Within r²SCAN, Cs3Li2I5 [Pnma] is found to have a shear modulus μ of 5 GPa and a Young's modulus of 12 GPa.
Y2SbTeCl [R3m] was studied in r2SCAN+rVV10, where its crystal density equals 4.98 g/cm³, its energy relative to competing phases equals 119 meV/atom and its atomisation energy per atom equals 4.79 eV/atom.
CoInO2(TeO3) [P21/c] was studied in r2SCAN+U+rVV10, where its formation enthalpy equals -1.36 eV/atom.
Mo2SiO7 [P4/mbm] was studied in r2SCAN+rVV10, where its formation enthalpy equals -2.10 eV/atom.
Within r2SCAN+U, the gallium chromium oxide Ga2CrO5 [P63/mmc] (remark: the magnetic order is undecided) is found to have a maximum local magnetic moment of 1.98 μB, a magnetization of 0.27 T, a magnitude of the spin polarization at the Fermi level of 100 % and an energy change from FM to the most stable non-FM ordering of 0.0 meV per magnetic atom.
Cu2TiSeO6 [P6322] was studied in r2SCAN+rVV10, where its formation enthalpy equals -1.30 eV/atom.
Within r²SCAN, CdTi2Se4 [Fd-3m] is found to have a crystal density of 5.23 g/cm³, an energy relative to competing phases of 49 meV/atom, an atomisation energy per atom of 4.08 eV/atom and a N(E_F) of 0.53 per eV per atom.
the potassium lithium tin nitride K4LiSn2N3 [P41212] was studied in r²SCAN, where its maximum local magnetic moment equals 0.29 μB and its magnetization equals 0.04 T.
Ti3Pd8Zn2Sn3 [Pm-3m] was studied in r²SCAN, where its crystal density equals 9.62 g/cm³, its energy relative to competing phases equals 36 meV/atom, its atomisation energy per atom equals 4.31 eV/atom and its N(E_F) equals 0.37 per eV per atom.
the vanadium chromium boride V3CrB6 [Amm2] was studied in r²SCAN, where its formation enthalpy equals -0.75 eV/atom.
Within r²SCAN, the manganese iridium germanide Mn4Ir3Ge [Pmmm] is found to have an atomic volume of 13.9 Å³/atom.
Within r2SCAN+U, the rubidium chromium oxide RbCr4O8 [I4/m] is found to have a maximum local magnetic moment of 2.01 μB, a magnetization of 0.73 T, a magnitude of the spin polarization at the Fermi level of 100 % and an energy change from FM to the most stable non-FM ordering of 30 meV per magnetic atom.
Within r2SCAN+rVV10, the nickel zinc arsenide NiZnAs [F-43m] is found to have a net magnetic moment μ of 0.00 Bohr magnetons per atom.
Within r2SCAN+rVV10, the titanium ruthenium phosphide TiRu2P3 [Pmn21] (no spin) is found to have a theoretical band gap of 0.00 eV.
the barium manganese oxide Ba3Mn3O7 [Cc] was studied in HSE06, where its theoretical band gap equals 2.38 eV.
BiCrGeO5 [Pbam] was studied in r2SCAN+U+rVV10, where its atomic volume equals 11.6 Å³/atom.